Computed values

| Compound | Space group | System | Method | Remark | Result |
|---|---|---|---|---|---|
| α-cristobalite SiO<sub>2</sub>(101) surface with 4.9 single silanol groups per nm² | - | band of the antisymmetric C-H stretch of CH3 bonded to N (mixed with the symmetric C-H stretch of CH3 bonded to C; 2 modes per cell) at the reacting site before the step O-Hf(NEtMe)(OH)2* + H2O → O-Hf(OH)3* + HNEtMe (earlier: Hf(NEtMe)4 binds at O-H and loses NEtMe as HNEtMe, then H2O replaces the grafted group's NEtMe with OH, releasing HNEtMe (twice)), in-plane cell area of 1.6 nm² | r2SCAN+rVV10 | not checked against measurements | IR intensity per cell with the field normal to the surface 19 km/mol |
| 4H-silicon carbide | P6<sub>3</sub>mc | Cd incorporated on the C sublattice, 4H polytype, 1×10²⁰ cm⁻³ neutral defects on hexagonal C sites, 2 unpaired electrons each, orientational average | HSE06 (partly with r2SCAN force constants) + T-matrix and Boltzmann transport | the same calculation in r2SCAN missed its lab check; leaves out scattering by the defect's spin or reorientation; from a small supercell, whose images affect the defect strongly | lattice thermal conductivity κ<sub>L</sub> at 300 K in the mass-only approximation for defect scattering 168 W/(m·K); κ<sub>L</sub> (300 K, defect IFC perturbation only) 182 W/(m·K) |
| α-gallium nitride | - | P incorporated on the N sublattice next to F at an interstitial site, total magnetization (μB): 1 for q = 0, 0 for q = -1 | HSE06 hybrid DFT | one charge is never the lowest (negative U) | E(0/−) - E<sub>VBM</sub> 1.21 eV; E<sub>CBM</sub> - E(0/−) 2.01 eV |
| amorphous ternary oxide containing indium and zinc in a mole ratio of 1 to 2 | - | O atom (neighbours Zn at 1.84 Å (which has 3 O), Zn at 1.89 Å (4 O), In at 2.02 Å (5 O); 3.56 Å from the defect) at an O vacancy (charge 0; the missing O was bonded to 1 In and 3 Zn; nearest metals Zn at 1.7 Å, In at 2.4 Å, Zn at 2.4 Å, Zn at 2.7 Å and Zn at 3.0 Å), 1 eV smearing, energy calibration from the experimental ZnO peak position | r2SCAN with a full core hole | not checked against measurements; a learned potential made the glass | oxygen K-edge photoabsorption cross section at peak 1 of 3 0.68 Mb; oxygen K-edge photoabsorption cross section at peak 2 of 3 1.06 Mb; peak absorption cross section σ<sub>peak</sub> at the oxygen K edge (3rd peak out of 3) 0.54 Mb |
| (110) face of In<sub>0.5</sub>Ga<sub>0.5</sub>As with no adsorbed species | - | recoil ejection of In from the surface, kick 25° from the outward normal at a random open azimuth to the In atom with 3 In-As bonds to the surface, 0.71 Å below the highest atom, 1.46 nm² cell at 0 K | r2SCAN meta-GGA | - | pre-kick mean In-As bond length to the surface 2.60 Å; net atomic charge from Bader analysis of the In atom about to be kicked 0.72 e; mean Bader charge ⟨q_As⟩ of its bonding partners before the recoil -0.68 e |
| gaseous toluene | - | - | G0W0@ωB97X-D3(BJ)//ωB97X-D3(BJ) | not checked against measurements | negative of the energy of occupied level 13 relative to vacuum, counted from the highest, degenerate levels grouped 22.1 eV; negative of the energy of occupied level 14 relative to vacuum, counted from the highest, degenerate levels grouped 23.3 eV; negative of the energy of occupied level 15 relative to vacuum, counted from the highest, degenerate levels grouped 24.3 eV; negative of the energy of occupied level 16 relative to vacuum, counted from the highest, degenerate levels grouped 26.4 eV |
| polar orthorhombic (Pca21) Hf<sub>0.75</sub>Zr<sub>0.25</sub>O<sub>2</sub> with Mg on 3.12% of the cation sites and compensating vacancies on 1.56% of the O sites | - | at zero stress, one Hf<sub>23</sub>Zr<sub>8</sub>MgO<sub>63</sub> SQS realization, spatially uniform switching, roles of polar and spacer layers exchanged | r2SCAN+rVV10 | not checked against measurements; another path to the same state is lower | polarization switching barrier 100.5 meV per formula unit |
| thermal ALD of NiSi on Ni/Si-terminated NiSi(111) using Ni(CH<sub>2</sub>CHCH<sub>2</sub>)<sub>2</sub>, Si<sub>2</sub>Cl<sub>6</sub> and H<sub>2</sub> in sequence | - | doses: 10 Pa for 2 s then 100 Pa for 10 s then 100 Pa for 10 s, with 5 s purges | a mean-field microkinetic model on rev-vdW-DF2 (worse than guessing on published processes) | this model missed its lab check; growth from the precursor alone may be false; the model has no sink for the precursor's carbon, so any that stays limits growth; no growth of NiSi, with solid C favoured; that may be false, as this functional puts deposition too far uphill; not yet steady | net areal density of Ni atoms added per cycle at 200 °C 0.12 atoms/nm²; net areal density of Si atoms added per cycle at 200 °C 0.028 atoms/nm² |
| Al<sub>8</sub>SbAs<sub>7</sub> | F-43m | Re incorporated on the Al sublattice, site 16e of an ordered alloy, neighbours 3×As and 1×Sb, ⟨d⟩ = 2.49 Å | DD-RSH-CAM | - | ZPL (e⁻ capture at q = +1) 1.09 eV; lattice relaxation energy for electron capture by the +1 charge state 0.09 eV; luminescence band maximum for radiative capture of an electron by the defect with charge +1 1.00 eV; PL band width W(300 K) for electron capture by the +1 state 0.16 eV |
| amorphous InGaZnO4 of low density (5.24 g/cm³) | - | H that isn't a hydroxyl's at an O vacancy holding one H (charge 0; with one electron trapped on metals) | LAK on r2SCAN geometries | not checked against measurements; a learned potential made the glass; such forms are almost never the stable ones; some sites may ionize in a larger cell; some sites aren't minima in HSE06; some sites have a separate and much higher structure than the next lower charge's | A<sub>iso</sub>(¹H) (avg. of 29 sites) 58 MHz; A<sub>iso</sub>(¹H) (min. of 29 sites) 4.0 MHz; maximum isotropic ¹H hyperfine coupling constant over 29 sites 334 MHz; ¹H isotropic HFCC std. dev. (1σ, 29 sites) 66 MHz; ¹H A<sub>iso</sub>, averaged over the 4 sites where it is bonded to 1 Ga 33 MHz; ¹H A<sub>iso</sub>, averaged over the 3 sites where it is bonded to 2 Ga 56 MHz |
| rutile SnO2 | P42/mnm | interstitial Fe, charge +2, 4 unpaired electrons, no free-carrier scattering, 1e20 defects/cm³ | HSE06 (partly with r2SCAN force constants) + T-matrix and Boltzmann transport | the same calculation in r2SCAN missed its lab check on dopants that give free carriers; the defect's scattering is probably a little low; leaves out scattering by the defect's spin or reorientation | avg. phonon-defect relaxation rate 1/τ<sub>def</sub> (f = 1.5 THz) 2.7 ns⁻¹; avg. phonon-defect relaxation rate 1/τ<sub>def</sub> (f = 2 THz) 11 ns⁻¹; avg. phonon-defect relaxation rate 1/τ<sub>def</sub> (f = 3 THz) 110 ns⁻¹; avg. phonon-defect relaxation rate 1/τ<sub>def</sub> (f = 4 THz) 110 ns⁻¹; avg. phonon-defect relaxation rate 1/τ<sub>def</sub> (f = 6 THz) 120 ns⁻¹; avg. phonon-defect relaxation rate 1/τ<sub>def</sub> (f = 8 THz) 120 ns⁻¹ |
| rock salt GaN with Ca on 12.5% of the cation sites and Sn on 12.5% of the cation sites | - | stress-free, one quasi-random Ga36Ca6Sn6N48 cell | r2SCAN+rVV10 | not checked against measurements | a 4.426 Å |
| Al(C<sub>2</sub>H<sub>5</sub>)Br<sub>2</sub> at Al-terminated ZrAl<sub>3</sub>(110) (D0₂₃ phase) | - | - | r2SCAN+rVV10//rev-vdW-DF2 | the same calculation in rev-vdW-DF2 missed its lab check on binding energies | harmonic-oscillator adsorption free energy at 10 Pa, 200 °C -0.82 eV; harmonic-oscillator adsorption free energy at 10 Pa, 300 °C -0.54 eV; harmonic-oscillator adsorption free energy at 10 Pa, 400 °C -0.27 eV |
| tungstenite (tungsten disulfide) | P6<sub>3</sub>/mmc | Nb incorporated on the W sublattice next to H at an interstitial site, 2H, lattice at experimental values, defect charge 0, symmetry C2v | RPBE | - | average H–W bond length over 2 bonds to the defect H 1.839 Å |
| reaction in water in which H<sub>2</sub>O<sub>2</sub> oxidizes the Si–H bond of Si(SiH<sub>3</sub>)<sub>3</sub>–H (a molecular model of silicon) | - | +3 explicit H2O, 1 M etchant, 1-step oxidation | r2SCAN-D4/SMD//B3LYP-D4 | this method missed its lab check; another saddle is lower in this method | effective activation Gibbs energy at 25 °C (maximum rise above the lowest preceding minimum, reactants included) 105.0 kJ/mol; log10 k (Eyring, per bond, k in s⁻¹, 25 °C, 1 M etchant) -5.6 |
| ruthenium at the coincidence boundary joining the (110) planes of molybdenum and body-centred cubic tantalum | - | Γ = 1/0.63 atoms/nm², 9:8 interface supercell, twisted by 19.5°, Ta lattice strained 1.1% and 1.1% | DFT (PBEsol) | the same calculation in r2SCAN missed its lab check; an idealized interface, with no sites tried inside the Ta; an atom of the conductor has entered the other material | Rice-Wang strengthening energy per solute atom (positive = strengthening, negative = embrittling), solute remaining on the Ta surface -0.52 eV |